DFT results

formula & space group & case & functional & remark & result \\
\hline
LiPtGa₂ & Fm3̄m & - & PBEsol + Boltzmann transport with electron-phonon scattering & the same calculation in r2SCAN missed its lab check & phonon-limited resistivity at 295 K 9.70 μΩ cm; electron mean free path at 295 K, as ρλ over the phonon-limited resistivity 11.4 nm \\
MoF₆ adsorbed on Mo(110) with an F precoverage of 7.1 nm⁻² & - & 1.12 nm² of surface per periodic cell & rev-vdW-DF2 & the layer rearranges into a higher form than its reference, and a lower one may exist; an adsorbed state may be short-lived & net Bader charge on the adsorbate -1.16 e; work function change on adsorption 0.41 eV; highest harmonic wavenumber of the adsorbate 672 cm-1 \\